Simulation summary

According to MACE-MPA-0 (machine-learned potential), TaNb₃Mo₃Al (R3) (biaxially strained by -1.5% in the (112̄0) plane) has an energy relative to the unstrained cell of 5.893 meV/atom and a mean in-plane stress, positive in tension of -3.764 GPa.
At the PET-OMat-S (machine-learned potential) level, K₃Ag₂AuAs₂ (C2/m) (biaxially strained by -2.4% in the (001) plane) shows an energy relative to the unstrained cell of 3.648 meV/atom and a mean in-plane stress, positive in tension of -0.889 GPa.
At the PET-OMAD-S (machine-learned potential) level, IrAl₈ (I4/mmm) (biaxially strained by -0.75% in the (110) plane) shows an energy relative to the unstrained cell of 0.986 meV/atom and a mean in-plane stress, positive in tension of -1.378 GPa.
According to SCAN+rVV10, rock-salt CdS (Fm-3m) (+3.6% biaxial strain in the (111) plane) has an energy relative to the unstrained cell of 21.94 meV/atom and a mean in-plane stress, positive in tension of 4.670 GPa.
At the r2SCAN meta-GGA level, Ga₇N₅P₂ (I4̄m2) (-2% strain applied along the [001] axis) shows an energy relative to the unstrained cell of 2.205 meV/atom and a uniaxial stress, positive in tension of -2.441 GPa.
According to revTPSS, 4H hexagonal silver (-1% strain applied along the [0001] axis) (remark: doubtful: the k-mesh, or the interpolation on it, may be too coarse) has an energy relative to the unstrained cell of 0.904 meV/atom and a uniaxial stress, positive in tension of -1.822 GPa.
At the SevenNet-0 (machine-learned potential) level, Sc₃Pt₂Ga (Immm) (biaxially strained by -0.5% in the (010) plane) shows an energy relative to the unstrained cell of 0.292 meV/atom and a mean in-plane stress, positive in tension of -0.488 GPa.
At the PET-OMAD-S (machine-learned potential) level, Pd₂AuTe₆ (P3̄1m) (biaxially strained by -1.2% in the (0001) plane) shows an energy relative to the unstrained cell of 2.211 meV/atom and a mean in-plane stress, positive in tension of -1.210 GPa.
According to vdW-DF2, SiC2N4 (Pn-3m) (+3% biaxial strain in the (001) plane) has an energy relative to the unstrained cell of -2.235 meV/atom and a mean in-plane stress, positive in tension of -0.692 GPa.
At the rev-vdW-DF2 level, YAlCl₆ (C2) (+2% biaxial strain parallel to (001), zero out-of-plane strain) shows an energy relative to the unstrained cell of 2.893 meV/atom and a mean in-plane stress, positive in tension of 1.174 GPa.
At the PET-OMat-S (machine-learned potential) level, cesium diuranate (C2/m) (biaxially strained by +1.5% in the (001) plane) shows an energy relative to the unstrained cell of 4.870 meV/atom and a mean in-plane stress, positive in tension of 2.453 GPa.
At the DFT (PBEsol) level, ordered Mg₀.₇₅Zn₀.₂₅O (Pmmm) (biaxially strained by -1% in the (100) plane) shows an energy relative to the unstrained cell of 2.389 meV/atom and a mean in-plane stress, positive in tension of -3.797 GPa.
According to PET-OMAD-S (machine-learned potential), chalcopyrite silver indium sulfide (I4̄2d) (biaxially strained by +0.75% in the (001) plane) has an energy relative to the unstrained cell of 0.341 meV/atom and a mean in-plane stress, positive in tension of 0.304 GPa.
At the r2SCAN+D3(BJ) level, Ti4AlN3 (P63/mmc) (+3% biaxial strain in the (10-10) plane) shows an energy relative to the unstrained cell of 27.44 meV/atom and a mean in-plane stress, positive in tension of 12.61 GPa.
At the SevenNet-l3i5 (machine-learned potential) level, FeAl (Pm-3m) (+2% uniaxial strain along [110]) shows an energy relative to the unstrained cell of 3.955 meV/atom and a uniaxial stress, positive in tension of 5.319 GPa.
According to MACE-MPA-0 (machine-learned potential), ScPt₆Ag (P4/mmm) (biaxially strained by +0.8% in the (001) plane) has an energy relative to the unstrained cell of 1.257 meV/atom and a mean in-plane stress, positive in tension of 1.536 GPa.
At the PET-OMAD-S (machine-learned potential) level, HfPtNi4 (F-43m) (+3.38% shear strain between [001] and [110]) shows an energy relative to the unstrained cell of 4.552 meV/atom and a shear stress of 3.522 GPa.
According to r2SCAN meta-GGA, Ca₄GeTe₂S₃ (C2) (uniaxially strained by -2.4% along [100], zero transverse strain) has an energy relative to the unstrained cell of 5.037 meV/atom and a uniaxial stress, positive in tension of -2.478 GPa.
At the PET-MAD-S 1.6+D3(BJ) (machine-learned potential) level, ZrSnS₄ (P4̄m2) (-1% strain applied along the [001] axis) shows an energy relative to the unstrained cell of 0.386 meV/atom and a uniaxial stress, positive in tension of -0.516 GPa.
At the r2SCAN-L level, cubic mercury telluride (F4̄3m) (-3% biaxial strain parallel to (110), zero out-of-plane strain) shows an energy relative to the unstrained cell of 18.43 meV/atom and a mean in-plane stress, positive in tension of -2.825 GPa.
At the CHGNet 0.3.0 (machine-learned potential) level, CdSnS (P3m1) (+2.4% biaxial strain parallel to (0001), zero out-of-plane strain) shows an energy relative to the unstrained cell of 5.464 meV/atom and a mean in-plane stress, positive in tension of 1.433 GPa.
According to PET-MAD-S 1.6 (machine-learned potential), ordered HgSe₀.₈Te₀.₂ (R3m) (biaxially strained by -1.5% in the (0001) plane) has an energy relative to the unstrained cell of 3.228 meV/atom and a mean in-plane stress, positive in tension of -1.113 GPa.
At the PET-OMAD-S (machine-learned potential) level, zinc silicate-V (Imma) (biaxially strained by -1.5% in the (001) plane) shows an energy relative to the unstrained cell of 4.005 meV/atom and a mean in-plane stress, positive in tension of -4.443 GPa.
At the MACE-MPA-0 (machine-learned potential) level, L11 PtCu (R3̄m) (-0.5% strain applied along the [112̄0] axis) shows an energy relative to the unstrained cell of 0.248 meV/atom and a uniaxial stress, positive in tension of -1.152 GPa.
According to DFT-LDA, CuGa₂PS₂ (I4̄m2) (uniaxially strained by +4.5% along [001], zero transverse strain) has an energy relative to the unstrained cell of 14.78 meV/atom and a uniaxial stress, positive in tension of 5.523 GPa.
At the N12 level, SrCaAg₂AsP (P3̄m1) (+3% biaxial strain parallel to (0001), zero out-of-plane strain) shows an energy relative to the unstrained cell of 21.77 meV/atom and a mean in-plane stress, positive in tension of 5.038 GPa.
According to DFT (PBEsol), Fe₇Ni (Pmmm) (biaxially strained by -2% in the (100) plane) (remark: doubtful) has an energy relative to the unstrained cell of 4.867 meV/atom.
According to DFT (PBEsol), ZrAl3-type Pd3In (I4/mmm) (+1.5% uniaxial strain along [001], other dimensions held) has an energy relative to the unstrained cell of 1.897 meV/atom and a uniaxial stress, positive in tension of 2.999 GPa.
According to PET-OMAD-S+D3(BJ) (machine-learned potential), Cu4HfZrSe6 (Pm) (-1.6% uniaxial strain along [010]) has an energy relative to the unstrained cell of 1.684 meV/atom and a uniaxial stress, positive in tension of -1.737 GPa.
According to PET-OMAD-S+D3(BJ) (machine-learned potential), Mg₄WTe₃O₁₆ (C2) (biaxially strained by -3% in the (001) plane) has an energy relative to the unstrained cell of 17.46 meV/atom and a mean in-plane stress, positive in tension of -8.890 GPa.
According to PET-MAD-S 1.6 (machine-learned potential), NbGe (Immm) (-0.75% strain applied along the [100] axis) has an energy relative to the unstrained cell of 0.251 meV/atom and a uniaxial stress, positive in tension of -0.600 GPa.
According to r2SCAN meta-GGA, Ta₂SnO₆ (C2/c) (-4.5% biaxial strain parallel to (010), zero out-of-plane strain) (remark: doubtful: two programs disagree under PBEsol) has an energy relative to the unstrained cell of 50.41 meV/atom.